DFT results

compound, method, remark, dissociation energy at 0 K [eV]
gas-phase dissociation WCl5(NEt2)⁺ → WCl4(NEt2) + Cl⁺, ωB97M-V//ωB97X-D3(BJ), not checked against measurements; the ion is at best metastable, 6.30